DFT results

[GGA-PBEsol] Ca3Au4Sn [R-3m, #166], tin-site gallium, 1-in-4 replacement: density of states within about 0.4 eV of the Fermi energy = 0.399 states/eV per atom
[r²SCAN] La5Pb3Sb [P63/mcm, #193], neutral lanthanum monovacancy (7-fold site), pure-element reservoirs, 36-atom supercell: E_form = 2.89 eV
[r²SCAN] CaGa4 [I4/mmm, #139], calcium-site strontium, 1-in-9 replacement: lattice parameter a = 4.331 Å, unit cell dimension c = 10.65 Å, average nearest-neighbor distance at the 16-coordinate dopant site = 3.384 Å, per-atom volume change ΔV/V0 = 0.654 %
[r2SCAN+D3(BJ)+SOC] TeSe2 [C2, #5], free-standing 2D crystal, 1-layer: valence band maximum below the vacuum level = 5.60 eV
[LDA] In9Ga2Sn [Pmmm, #47], neutral indium monovacancy (site 6 of 6), pure-element reservoirs, 24-atom supercell (remark: doubtful: it includes the strain energy of another functional's geometry): E_form = 0.47 eV
[r²SCAN] MoSi5C6 [P3m1, #156], neutral silicon monovacancy (site 3 of 5), pure-element reservoirs, 48-atom supercell: E_form = 7.08 eV
[MGGAC] In6Al3GaP4As6 [Pm, #6]: direction-averaged hole mass mh (harmonic mean) = 0.269 m0
[PET-OMat-S (machine-learned potential)] PtCu5 [Cm, #8], neutral copper-on-platinum antisite defect, Cu-rich case, periodic cell with 36 atoms: E_form = 0.01 eV
[MGGAC] LaC8 [P6/mmm, #191], (10-11) face, film thickness 9.5 Å: density of states within about 0.2 eV of the Fermi energy = 0.228 states/eV per atom
[r2SCAN+SOC] Ir5RhPt2Al8 [Fmmm, #69] (remark: doubtful: it includes the strain energy of another functional's geometry): formation energy = -1.00 eV atom⁻¹
[HISS] Cu2CdSiS4 [I-42m, #121], (100) face, film thickness 5.4 Å: calculated band gap = 2.34 eV; vs experimental value: bulk Cu2CdSiS4 (orthorhombic, Pmn21): band gap 2.45 eV
[LDA] Tl4InBr5 [I4/m, #87], (100) face, film thickness 5.2 Å: valence band maximum below the vacuum level = 5.57 eV